Calculated properties

Ge9SnSi2 [Cm], +1.5% uniaxial strain along [010] by optB88-vdW → volume 25 Å³ per atom
Cu2AuCl3 [Cmc2_1] by SevenNet-0 (machine-learned potential) (remark: doubtful: it relaxed to a cell whose proportions differ from the given one's by over 8%) → lowest optical phonon at the zone centre (negative if imaginary) -83.32 cm⁻¹
HgMg3Se2Te2 [Pmmm] by MS2 → energy of formation -0.8 eV per atom
Ba2ZrTiO6 [P4/mmm], +2% uniaxial strain along [110] by GGA-PBE → lattice constant a 4.186 Å, lattice constant c 8.197 Å, density 5.896 g/cm³, mean distance to the nearest neighbour 2.206 Å, shortest distance from Ba to its first shell of neighbours 2.869 Å, longest distance from Ba to its first shell of neighbours 2.995 Å
TiSiO4 [F-43m], at 1.5 GPa by GGA-PBE → mean electron mass 3.59 electron masses
GeSiN2O [Cc] by DFT-LDA → mean electron mass 0.47 electron masses
GeTi5C5Sn [Cm] by MACE-MPA-0 (machine-learned potential) → volume 12 Å³ per atom
GaMo2C MAX phase, (0001) in-plane biaxial strain of +2.4% by r2SCAN+rVV10 → density of states within about 0.2 eV of the Fermi level 0.530 states/eV per atom
Sc2BiAlO6 [R3], on the lattice of Sc2BiFeO6 by GGA-PBEsol → mean distance to the nearest neighbour 2.040 Å, mean distance from the Al site to its 6 nearest neighbours 1.977 Å
GeSi7C8 [R3m], +1.6% biaxial strain in the (0001) plane, other dimensions held by GGA-PBE → hole mass (harmonic mean over directions) 0.629 m_e, energy relative to the unstrained cell 9.405 meV/atom, mean in-plane stress, positive in tension 8.488 GPa
Au3Cl2Br [Immm] by GGA-PBE → volume 27 Å³ per atom
cubic CsSnBr3 [Pm-3m], +2.4% biaxial strain in the (111) plane, other dimensions held by GW (G₀W₀@PBE) → calculated band gap 1.0 eV